Na3AlSe3 (space group #14) / HSE06 / theoretical least direct gap 3.65 eV / theoretical band gap with spin-orbit coupling 3.47 eV